We ran GGA-PBEsol on an Al(Si) center (next to 2 Si, 4 Ti and 2 Zr) in ordered Zr₀.₂₅Ti₀.₇₅Si₂ [Amm2, No. 38] (1 in 24) and found that its mean density of states in a window of roughly ±0.4 eV centred on EF is 0.276 states/eV per atom. We ran r2SCAN+D3(BJ) on a Sb(Te) center in ZrHfSe₃Te [P3m1, No. 156] (1 in 4) and found that its mean density of states in a window of roughly ±0.4 eV centred on EF is 0.187 states/eV per atom. When a neutral Liᵢ center in 1T-TiSe₂ [P-3m1, No. 164] (under -3.6% of biaxial strain in the (0001) plane, 27-atom cell) is calculated with PBE+D3(BJ), the mean density of states in a window of roughly ±0.4 eV centred on EF is 0.360 states/eV per atom. When a Ga(Sn) center in rock-salt SnC (1 in 16) is calculated with GGA-PBE (remark: doubtful), the mean density of states in a window of roughly ±0.4 eV centred on EF is 0.393 states/eV per atom.